First-principles data

At the PBEsol on r2SCAN geometries level, Y_B at the (111) intrinsic stacking fault in cubic BN (F-43m) (defect charge of 0) (remark: not checked against measurements) shows an E_seg at the site nearest the fault plane, negative for binding of -0.918 eV.

According to rev-vdW-DF2, Ni(Me-amd)2 adsorbed on Ni-terminated δ-Ni2Si(100) (axes b < a < c) (Me-amd: N,N'-dimethylacetamidinate) has a shortest adsorbate-to-substrate Ni–Si bond distance of 2.19 Å, a shortest Ni(adsorbate)–Ni(surface) bond length of 2.44 Å, a shortest adsorbate-to-substrate N–Ni bond distance of 1.94 Å, a d_max(C-N) within the adsorbate of 1.47 Å, a d(C–C) in the adsorbate of 1.50 Å and a d_max(Ni-N) within the adsorbate of 1.95 Å.